At the optB88-vdW//rev-vdW-DF2 level, the reaction Al(CH3CH(CH2)CH3)3I* → Al(CH3CH(CH2)CH3)2I* + CH3CH(CH2)CH3* on Al-terminated θ-CuAl2(001) (remark: the same calculation in rev-vdW-DF2 missed its lab check; only an estimate, as no saddle converged) shows an activation barrier from the adsorbed reactant of 0.32 eV.

At the rev-vdW-DF2 level, OCHCHCO* → OCCHCO* + H* on Co(0001) (remark: this method missed its lab check) shows an activation barrier from the adsorbed reactant of 0.26 eV and an energy of the transition state relative to the gas-phase reactant of -1.82 eV.

At the rev-vdW-DF2 level, the reaction Al(C2H5)(Cp)* → Al(C2H5)* + (Cp)* on Al-terminated RuAl(100) (remark: this method missed its lab check; the barrier may be too low, as DFT didn't follow the whole path) shows an activation barrier from the adsorbed reactant of 0.96 eV.

At the rev-vdW-DF2 level, RuCl2(CO)2* → RuCl2(CO)* + CO* on Ru(0001) (remark: this method missed its lab check) shows an activation barrier from the adsorbed reactant of 0.51 eV.